vdW-DF-cx predicts that Sn₅Se₆ [R3̄m, No. 166] has a density of states within about 0.4 eV of the Fermi energy of 0.436 states/eV per atom.
r2SCAN predicts that Sn₄SbAs₂ [C2, No. 5] has a density of states within about 0.4 eV of the Fermi energy of 0.405 states/eV per atom.
r2SCAN+D3(BJ) predicts that Mo₂Re₂S₅TeSe₂ [Pm, No. 6] (uniaxial strain ε = +1% along [100]) has a density of states within about 0.4 eV of the Fermi energy of 0.414 states/eV per atom, an elastic strain energy of 0.825 meV per atom and a uniaxial stress σ (positive in tension) of 1.253 GPa.
LDA gives SnAl₂GeP₄ [Fmm2, No. 42] a density of states within about 0.4 eV of the Fermi energy of 0.196 states/eV per atom.
PBEsol predicts that Rh₄NiAuZn₆ [I4/mmm, No. 139] has a density of states within about 0.4 eV of the Fermi energy of 0.460 states/eV per atom.
revTPSS gives InSnBi [Pnma] (+1.5% biaxial strain in the (010) plane) a density of states within about 0.4 eV of the Fermi energy of 0.556 states/eV per atom.
r2SCAN predicts that ScHf2Fe9 [R-3m] (+1.5% biaxial strain in the (0001) plane) has a density of states within about 0.4 eV of the Fermi energy of 0.541 states/eV per atom, an electron spin polarization in an energy window around EF of -15.42 % and a highest spin magnetic moment among all atomic sites of 2.502 μ_B.
PBEsol predicts that CrPd₂Ni [I4̄m2, No. 119] has a density of states within about 0.4 eV of the Fermi energy of 1.225 states/eV per atom and a highest spin magnetic moment among all atomic sites of 2.427 μ_B.